gallium tantalate [Cmmm, orthorhombic] by DFT (LDA) → formation energy from the elements -2.8 eV atom⁻¹